Simulation summary

At the r²SCAN+rVV10 level, CO adsorbed on bare anatase TiO2(001) (coverage 0.78 per nm², intact) (remark: the real surface's reconstruction is left out; the surface is metastable, as it has a lower form; a bond of the surface opens) shows a shortest C_ads–Ti_surf bond distance of 2.08 angstrom, a shortest O_ads–Ti_surf bond distance of 2.02 angstrom, a shortest C_ads–O_surf bond distance of 1.28 angstrom and a largest C-O bond length change, adsorbed minus free molecule of 0.142 angstrom.